First-principles data

glassy Ge22As29Sb10Te39 by r²SCAN with HSE06's shift (remark: a learned potential made the glass) => refractive index at a wavelength of 1550 nm 4.600